{"formula": "Pca2₁ ZrO2 with 3.12% Sc on cation sites and 1.56% H on anion sites", "case": "zero stress, one Zr31ScO63H special quasirandom structure (SQS)", "xc": "DFT (LDA)", "remark": "not checked against measurements", "unit-cell dimension a [Å]": 5.207, "b-axis lattice parameter [Å]": 5.014, "c-axis lattice constant [Å]": 5.032}
{"formula": "titanium carbide (TiC)", "sg": "Fm-3m", "case": "Bi diffusion by exchange with a vacancy, at a C lattice site with a paired C vacancy, rich limits bounded by the pure elements or by spontaneously forming vacancies, no competing compounds included", "xc": "optB86b-vdW on r2SCAN geometries", "remark": "the same calculation in r2SCAN missed its lab check; diffusion in real samples may be far faster", "activation energy of diffusion with equilibrium vacancies, Ti-rich [eV]": 2.99, "activation energy of diffusion with equilibrium vacancies, C-rich [eV]": 3.85}
{"formula": "missing oxygen atom with 2 added hydrogen atoms near the monolayer-WSe2/amorphous-Al2O3 interface", "case": "1.7 Å deep in a-Al2O3, measured from interface 1", "xc": "TASK", "remark": "one site in one model; one charge is only metastable; includes a wider rearrangement of the stack; the same calculation in HSE06 missed its lab check", "(+1/0) charge transition level above the VBM of monolayer WSe2 [eV]": -0.51}
{"formula": "gaseous CoCp(CO)(NCMe)", "case": "name: (acetonitrile)(carbonyl)(cyclopentadienyl)cobalt", "xc": "B2GP-PLYP-D3(BJ)//ωB97X-D3(BJ)", "remark": "a ground state's spin is unsure", "singlet–triplet splitting ΔE_ST (triplet minus singlet, no ZPE) [eV]": 1.49}
{"formula": "AlN(0001) with 0.75 F per top-layer Al atom", "case": "surface F atom (bonded to Al; level with the adsorbate-free surface's top heavy atom; one of 5 alike) beside intact adsorbed AlCl3, surface coverage 1.00 nm⁻²", "xc": "r2SCAN+rVV10", "remark": "the slab has an unscreened polarization field; partly dissociated, with a bond stretched by over 18%; at best metastable, as a reacted form is lower; a bond of the surface opens", "fluorine–aluminum bond length [Å]": 1.65}
{"formula": "SiF3 adsorbed on Si-terminated ZrSi2(021) (axes c < a < b)", "xc": "rev-vdW-DF2", "minimum bond length from adsorbed-species fluorine to surface zirconium [Å]": 2.56, "shortest Si-Si bond length at the adsorbate/surface interface [Å]": 2.30, "minimum bond length from adsorbed-species silicon to surface zirconium [Å]": 3.35, "longest intra-adsorbate F-Si bond length [Å]": 1.64}
{"formula": "bare Si(100), with buckled dimers (p(2×2))", "case": "surface Si atom (bonded to 3 Si, and to W of the adsorbate; 0.2 Å below the adsorbate-free surface's top heavy atom; one of 2 alike) beside reacted WCl5 (split into Cl3W (on Si) and 2 × Cl (on Si)), coverage 0.85 per nm²", "xc": "HSE06 ΔSCF on r2SCAN+rVV10 geometries", "remark": "its lab check passed, but had no case like this; other products may be lower", "Si 2p3/2 BE (vs. E_vac of the adsorbate-free surface, one-point calibration to experiment) [eV]": 104.34, "Si 2p3/2 CLS relative to the substrate component [eV]": 0.05}
{"formula": "amorphous In-Zn oxide (In:Zn = 1:3)", "case": "O atom (bonded to 1 In and 3 Zn; 3.54 Å from the defect) at interstitial H (charge +1; as a hydroxyl; nearest metals Zn at 2.4 Å, Zn at 2.5 Å, In at 2.6 Å, In at 2.7 Å and In at 2.7 Å)", "xc": "DFT (r2SCAN)", "remark": "such values missed their lab check; a learned potential made the glass", "oxygen-17 quadrupolar coupling C_Q [MHz]": -1.24, "EFG asymmetry parameter η": 0.71}
{"formula": "the reaction AlCpCl* → AlCl* + (Cp)* on Al/Ru-terminated RuAl(110)", "xc": "RPBE//rev-vdW-DF2", "remark": "this method puts whole depositions too far uphill; an adsorbate's ring lies on the surface, and has nearly left its metal", "reaction energy with each species adsorbed separately [eV]": -0.42}
{"formula": "initially bare α-Al2O3(1-102), after replacing 4.1 O per nm² by 2 F each", "case": "removal of one surface atom as AlF3(g), 1.22 nm² cell", "xc": "rev-vdW-DF2//r2SCAN+rVV10", "remark": "not checked against measurements; a rebuilt layer, which a real surface needn't reach; an upper bound", "E_rem, lowest value among the sites found, any ligands sourced from the surface [eV]": 4.05}
{"formula": "the aqueous cleavage of the Si-O bond of Si(OH)F2-OSiH3 (a cluster model of SiO2) by acid hydrolysis with H3O⁺", "case": "1 further explicit water, etchant at 1 mol/L, associative path", "xc": "ωB97M-V/C-PCM//B3LYP-D4", "remark": "this method missed its lab check; with so few waters the separated reactants lie too high, so the etchant seems too reactive", "ΔG of the product complex vs. separated reactants (25 °C) [kJ mol⁻¹]": 52.3}
{"formula": "HCOOH(ads) → COOH(ads) + H(ads) on Mo(321) at a PhEt precoverage of 1.2 nm⁻²", "case": "1.67 nm² cell, PhEt: ethylbenzene", "xc": "optB88-vdW//rev-vdW-DF2", "remark": "the same calculation in rev-vdW-DF2 missed its lab check on clean surfaces' barriers; the clean surface's cell may differ in width", "change in transition-state energy from the clean surface, with both energies relative to the gas [eV]": -0.04}
{"formula": "Ruddlesden–Popper (RP) compound Ba3Hf2O7", "case": "(001) film coherently strained by 0% in plane, I4/mmm, undistorted RP cell frame with a ≤ b", "xc": "DFT (LDA)", "remark": "the same calculation in r2SCAN+rVV10 missed its lab check; r2SCAN+rVV10 missed a lab check of how strain shifts anatase's soft mode", "fractional soft-mode contribution to ε_ion along a": 0.51, "relative contribution of the soft mode to the lattice dielectric constant along b": 0.51}
{"formula": "hydroxylated m-ZrO2(-111) slab carrying 2.3 terminal OH, 2.3 bridging OH and 2.3 H2O per square nanometre", "case": "reaction O-H* + MoO2Cl2 → O-MoO2Cl* + HCl (first ligand exchange), computational cell spanning 1.33 nm^2", "xc": "r2SCAN+rVV10", "remark": "other bonds change too", "position of the slab's highest filled level on the vacuum scale following the reaction and release of any volatile product [eV]": -7.04, "post-reaction slab LUMO (vs. vacuum, any volatile product removed) [eV]": -4.18, "reaction-induced change in the cell's outward surface dipole, with any gaseous byproduct removed, relative to the surface before the step [e Å]": -0.30}
{"formula": "Ni vacancy on Ni/Si-terminated δ-Ni2Si(011)", "case": "unreconstructed surface, lowest-energy termination", "xc": "DFT-PBEsol", "remark": "the same calculation in r2SCAN missed its lab check on pure metals' adatoms; a lower path may exist; may depend on the cell's size; may not be converged with the cell's size; this ideal face wouldn't be stable in equilibrium", "activation energy for migration along [100] [eV]": 1.53, "diffusion barrier E_m perpendicular to [100] [eV]": 1.42}
{"formula": "hydroxylated bixbyite In2O3(111), with 3.4 bridging OH per nm²", "case": "N atom (in C12H33HfN4; bonded to 2 C and Hf; N-C 1.45 to 1.46 Å, N-Hf 2.07 Å; one of 2 alike) of reacted Hf(NEtMe)4 (turned into C12H33HfN4 (with H from the slab, on O)), coverage 0.56 per nm²", "xc": "PBEsol ΔSCF on r2SCAN+rVV10 geometries", "remark": "not checked against measurements; other products may be lower", "N 1s binding energy shift vs. N bound to 2 C and Hf in gaseous TEMAH [eV]": -0.56}
{"formula": "product adduct in the gas-phase ligand-exchange reaction of RhCl3 with Ga(CH3)3 to give Rh(CH3)Cl2 and Ga(CH3)2Cl", "case": "total electron spin 0", "xc": "r2SCAN-D4//ωB97X-D3(BJ)", "remark": "not checked against measurements; a ground state's spin is unsure", "H_rel (298 K, separated reactants as zero) [kJ mol⁻¹]": -309.8}
{"formula": "amorphous In-Ga oxide (In:Ga = 1:5)", "case": "O atom (bonded to 2 In and 2 Ga; 3.84 Å from the defect) at an O vacancy holding two H (charge +2; as one H on metal and a hydroxyl; the missing O was bonded to 3 Ga; nearest metals Ga at 1.9 Å, Ga at 1.9 Å, Ga at 3.1 Å, Ga at 3.8 Å and Ga at 3.9 Å)", "xc": "DFT (r2SCAN)", "remark": "such values missed their lab check; a learned potential made the glass", "oxygen-17 quadrupolar coupling C_Q [MHz]": 2.73, "EFG asymmetry parameter η": 0.42}
{"formula": "beta-Ga2O3 (010) (clean surface)", "case": "surface Ga atom (bonded to 4 O; 0.5 Å below the adsorbate-free surface's top heavy atom) beside reacted BCl3 (split into BCl2 (on Ga and O) and Cl (on Ga)), surface coverage 0.73 nm⁻²", "xc": "PBEsol ΔSCF on r2SCAN+rVV10 geometries", "remark": "its lab check passed, but had no case like this; the surface is metastable, as it has a lower form; its calibration, in a metal, may not carry over; other products may be lower", "Ga 2p3/2 BE (vs. E_vac of the adsorbate-free surface, one-point calibration to experiment) [eV]": 1123.73}
{"formula": "HCOOH(a) → HCOO(a) + H(a) on the Ru(0001) surface with a preadsorbed oxygen density of 9.8 atoms/nm²", "case": "periodic surface cell of 1.02 square nanometres", "xc": "r2SCAN+rVV10//rev-vdW-DF2", "remark": "the same calculation in rev-vdW-DF2 missed its lab check on clean surfaces' barriers; any barrier to entering the layer is left out", "apparent activation barrier, referenced to the gas-phase reactant [eV]": -0.38}
{"formula": "amorphous indium gallium zinc oxide with an atomic ratio of In:Ga:Zn = 4:1:1", "case": "O atom (bonded to 3 In and 1 Zn; 3.98 Å from the defect) at interstitial H (charge -1; as a hydroxyl; nearest metals Ga at 2.5 Å, Ga at 2.5 Å, In at 2.6 Å, In at 2.7 Å and In at 2.8 Å)", "xc": "LAK on r2SCAN geometries", "remark": "such values missed their lab check; a learned potential made the glass; the structure isn't a minimum in HSE06; metals trap two of the electrons, and in HSE06 such forms are almost never as stable as charge +1", "oxygen-17 quadrupolar coupling C_Q [MHz]": -2.01}
{"formula": "phosphosilicate glass (PSG) with P:Si = 1:8 (Si32P4O74 model)", "case": "reaction P-O + CH3OH → P-OCH3 + H-O of one molecule with one P-O bond, arithmetic mean across 3 typical bonds", "xc": "PBE0-D3(BJ) on r2SCAN+rVV10 geometries", "remark": "the same calculation in r2SCAN+rVV10 missed its lab check on reaction energies; the glass is a bond-switching model; at some sites the search may have missed a lower form", "energy change on reaction, starting from the free gas and the gas-free glass (negative when favoured) [eV]": 0.42}
{"formula": "amorphous InGaZnO4 slab bearing 6.9 OH per square nanometer of surface", "case": "band of the antisymmetric deformation of CH3 bonded to C (6 modes per cell) at the reacting site before the step O-SiH2(NHtBu)* + H2O → O-SiH2(OH)* + tBuNH2 (earlier: SiH2(NHtBu)2 binds at O-H and loses NHtBu as tBuNH2), slab model with a cell area of 1.2 nm²", "xc": "DFT-PBEsol", "remark": "such values missed their lab check in r2SCAN+rVV10; one small patch, and a learned potential made the glass", "harmonic band position averaged over modes with intensities as weights [1/cm]": 1423}
{"formula": "ZnF2(110)", "case": "ligand transfer F* + SiBr4 → Br* + SiFBr3, which hands Br to a top Zn atom (originally bonded to 5 F), 1.65 nm² cell", "xc": "r2SCAN+rVV10", "d(Br–Zn) of the new bond in the product [Å]": 2.62}